Simulation summary

1. amorphous ternary oxide containing indium and gallium in a mole ratio of 1 to 1, O atom (neighbours Ga at 1.86 Å (which has 4 O), In at 2.12 Å (5 O), In at 2.24 Å (6 O), In at 2.59 Å (6 O)), non-defective cell, melt-quench realization 2, spectrum broadened by 1 eV, photon energies calibrated using the experimental ZnO peak: LAK with a full core hole on r2SCAN geometries (remark: not checked against measurements; a learned potential made the glass) peak cross-section of the O K-edge absorption (1st of 3 peaks) 1.04 Mb, peak cross-section of the O K-edge absorption (2nd of 3 peaks) 0.77 Mb, peak cross-section of the O K-edge absorption (3rd of 3 peaks) 0.78 Mb
2. amorphous InGaZnO4 of low density (4.75 g/cm³), mean spectrum of 8 random O atoms, defect-free, quenched sample 4, 1 eV broadening, energy scale calibrated to ZnO's measured peak: LAK with a full core hole on r2SCAN geometries (remark: not checked against measurements; a learned potential made the glass) peak cross-section of the O K-edge absorption (the only peak) 0.92 Mb
3. amorphous multicomponent oxide with In, Ga and Zn cations in a mole ratio of 4:2:3, O atom (neighbours Ga at 1.82 Å (which has 4 O), Zn at 2.04 Å (3 O), In at 2.10 Å (5 O); 2.38 Å from the defect) at an O vacancy (charge +2; the missing O was bonded to 2 In, 1 Ga and 1 Zn; nearest metals Zn at 1.8 Å, Ga at 2.5 Å, In at 2.6 Å, In at 2.7 Å and Zn at 3.5 Å), 1 eV broadening applied, energy calibrant: measured ZnO peak: LAK with a full core hole on r2SCAN geometries (remark: not checked against measurements; a learned potential made the glass; the structure isn't a minimum in HSE06) peak cross-section of the O K-edge absorption (1st of 4 peaks) 0.91 Mb, peak cross-section of the O K-edge absorption (2nd of 4 peaks) 0.82 Mb, peak cross-section of the O K-edge absorption (3rd of 4 peaks) 0.83 Mb, peak cross-section of the O K-edge absorption (4th of 4 peaks) 0.49 Mb
4. amorphous multicomponent oxide with In, Ga and Zn cations in a mole ratio of 1:3:2, O atom (neighbours Ga at 1.85 Å (which has 4 O), Ga at 1.88 Å (4 O), In at 2.12 Å (5 O); 3.12 Å from the defect) at an O vacancy (charge +2; the missing O was bonded to 1 In and 2 Ga; nearest metals Ga at 2.2 Å, In at 2.6 Å, Ga at 3.0 Å, Zn at 3.4 Å and In at 3.5 Å), 1 eV broadening applied, energy calibrant: measured ZnO peak: r2SCAN with half a core hole (remark: not checked against measurements; a learned potential made the glass; includes a lasting rearrangement of the glass) peak cross-section of the O K-edge absorption (1st of 4 peaks) 0.95 Mb, peak cross-section of the O K-edge absorption (2nd of 4 peaks) 1.11 Mb, peak cross-section of the O K-edge absorption (3rd of 4 peaks) 1.24 Mb, peak cross-section of the O K-edge absorption (4th of 4 peaks) 0.53 Mb
5. amorphous multicomponent oxide with In, Ga and Zn cations in a mole ratio of 1:3:6, O atom (neighbours Ga at 1.83 Å (which has 4 O), Zn at 2.05 Å (4 O), Zn at 2.20 Å (4 O), In at 2.24 Å (5 O); 3.28 Å from the defect) at an O vacancy (charge +2; the missing O was bonded to 1 Ga and 3 Zn; nearest metals Zn at 2.1 Å, Zn at 2.4 Å, Ga at 2.5 Å, Ga at 2.9 Å and Zn at 3.2 Å), 1 eV broadening applied, energy calibrant: measured ZnO peak: r2SCAN with a full core hole (remark: not checked against measurements; a learned potential made the glass; the structure isn't a minimum in HSE06; includes a lasting rearrangement of the glass) peak cross-section of the O K-edge absorption (1st of 2 peaks) 0.98 Mb, peak cross-section of the O K-edge absorption (2nd of 2 peaks) 0.93 Mb
6. amorphous ternary oxide containing indium and zinc in a mole ratio of 1 to 1, O atom (of a hydroxyl; neighbours Zn at 2.13 Å (which has 4 O), In at 2.19 Å (6 O), In at 2.20 Å (6 O); H at 1.010 Å; 1.01 Å from the defect) at interstitial H (charge +1; as a hydroxyl; nearest metals Zn at 2.4 Å, Zn at 2.6 Å, In at 2.6 Å, In at 2.8 Å and In at 3.0 Å), 1 eV broadening applied, energy calibrant: measured ZnO peak: r2SCAN with a full core hole (remark: not checked against measurements; a learned potential made the glass) peak cross-section of the O K-edge absorption (1st of 3 peaks) 0.71 Mb, peak cross-section of the O K-edge absorption (2nd of 3 peaks) 0.87 Mb, peak cross-section of the O K-edge absorption (3rd of 3 peaks) 1.22 Mb
7. amorphous multicomponent oxide with In, Ga and Zn cations in a mole ratio of 2:1:1, O atom (neighbours In at 2.13 Å (which has 5 O), In at 2.16 Å (5 O), Ga at 2.20 Å (5 O), In at 2.33 Å (5 O); 2.44 Å from the defect) at an O vacancy (charge +2; the missing O was bonded to 4 In; nearest metals In at 2.1 Å, In at 2.5 Å, In at 2.6 Å, In at 2.7 Å and Zn at 3.6 Å), 1 eV broadening applied, energy calibrant: measured ZnO peak: LAK with a full core hole on r2SCAN geometries (remark: not checked against measurements; a learned potential made the glass) peak cross-section of the O K-edge absorption (1st of 3 peaks) 0.99 Mb, peak cross-section of the O K-edge absorption (2nd of 3 peaks) 0.50 Mb, peak cross-section of the O K-edge absorption (3rd of 3 peaks) 0.68 Mb